Calculated properties

## Sn3GeSe8 (space group P-3m1)
PBE+D3(BJ) results
volume: 25 Å³/atom